First-principles data

orthorhombic WRu3O8 (Immm) / PBEsol+DMFT / maximum dynamically screened moment of a d shell in the paramagnetic state: 0.476 μB / largest instantaneous d-shell magnetic moment: 1.539 μB / quasiparticle mass enhancement 1/Z: 1.532
cubic GaCoOsHf (F-43m), fixed HfFeCoGa cell / HSE / magnetic moment per atom: 0.01 Bohr magnetons per atom